zincblende SiGe, +2.25% uniaxial strain along [110] by GFN1-xTB (tight binding) => energy relative to the unstrained structure 3.625 meV/atom, σ (uniaxial, tension positive) 2.217 GPa
Cs₂CaCl₂I₂ (space group No. 139), +1.5% uniaxial strain along [100] by r2SCAN => mean atomic volume 41.5 Å³ per atom
In₃AlN₃Sb (space group No. 25) by HSE06 => formation energy per atom 0.08 eV/atom
YGaH₆ (space group No. 166), +2% biaxial strain in the (0001) plane by r2SCAN => density of states N(E) averaged over approximately EF ± 0.2 eV 0.064 states/eV per atom, energy relative to the unstrained structure 3.599 meV/atom, mean in-plane stress σ∥ (positive = tensile) 3.265 GPa